Calculated properties

Q: What does HSE06 give for a nearest-neighbor P_Si–V_N pair in beta-silicon nitride (charge +1, spin 1/2, on the N site with 3 Si at a mean 1.74 Å, about C1 symmetry, nucleus: P with 3 N at 1.68 Å, part of the defect and with the most spin) (remark: this charge is never the stable one)?
A: The integrated spin magnetization in the atom's Voronoi volume is 0.285 electrons, the integrated s spin density inside the atomic PAW sphere is 0.077 electrons, the local p-channel spin population (PAW-sphere projection) is 0.154 electrons and the integrated d spin density inside the atomic PAW sphere is 0.004 electrons.

Task: estimate the r2SCAN result for bulk InAs (F-43m) in which S substitutes for 6.25% of the As (N_S = 1.1×10²¹ cm⁻³) (neutral dopants in a periodic supercell, lattice constants fixed at the undoped r2SCAN+rVV10 values, without SOC) (remark: the same calculation in HSE06 missed its lab check).
Answer: calculated energy gap change due to doping, between the band edges of host character -0.048 eV

Task: estimate the PBEsol result for Cl solute at a Σ7 (111) twist boundary in fcc Cu (one impurity atom per 1.16 nm²) (remark: the same calculation in r2SCAN missed its lab check).
Answer: min E_seg vs. substitutional solute in bulk Cu (E_seg < 0: segregation favored) -0.56 eV

Q: What does rev-vdW-DF2//r²SCAN+rVV10 give for the reaction GaCl* + F* + SiCl4(g) → GaCl2* + SiFCl3(g) at a top Ga atom (originally bonded to 5 F) on GaF3(01-12) at its fivefold site (2.01 nm² cell) (remark: not checked against measurements; a state may be metastable)?
A: The reaction energy ΔE for taking up the ligand is -0.27 eV.

Task: estimate the r²SCAN+rVV10 result for 1T-PtSe2 monolayer, free-standing, with adjacent upper-face and lower-face Se vacancies at minimum separation and one In atom (adsorption site, 46-atom periodic sheet).
Answer: E_HOMO − E_vac (atom side) -5.28 eV and energy of the lowest unoccupied state referenced to the atom-side vacuum level -4.75 eV

Task: estimate the HISS + transition-state theory with a kT/h prefactor result for an O-vacancy defect close to the Al2O3-on-In0.5Ga0.5As(001) interface (In0.5Ga0.5As termination: As) (1.0 Å into the amorphous Al2O3 from interface 1, the upper As-terminated (001) face of In0.5Ga0.5As against Al2O3, total charge +1, reaction: H in the O vacancy → the vacancy + H on a nearby anion) (remark: one path at one site in one model; more than one step, with one saddle converged; not checked against measurements).
Answer: log₁₀ of the forward reaction rate (s⁻¹) including zero-point energy at 125 °C -14.1, log₁₀ of the forward reaction rate (s⁻¹) including zero-point energy at 400 °C -2.9, common logarithm of the zero-point-corrected back-reaction rate in s⁻¹ at 125 °C 7.7 and common logarithm of the zero-point-corrected back-reaction rate in s⁻¹ at 400 °C 10.0

Task: estimate the PBEsol result for the band of the antisymmetric Si-H stretch of SiH3 bonded to Si (2 modes per cell) at the reacting site after the step Si2H6(g) → Si2H5* + H* (at the two atoms of one dimer (bare Si and bare Si)) on Si(001)-2×1 with adsorbed H on all spectator sites (2.4 nm² per periodic cell) (remark: not checked against measurements; the product may have lower forms).
Answer: surface-normal component of the infrared intensity per cell 54 km/mol

Task: estimate the scalar-relativistic CCSD(T) result for a single gas-phase pair of neutral Mg and Ca atoms (lowest electronic state found, relative to the separated-atom limit) (remark: not checked against measurements).
Answer: interaction energy at a separation of 2.2 Å 3.372 eV, interaction energy at a separation of 3.25 Å 0.144 eV and interaction energy at a separation of 3.5 Å 0.021 eV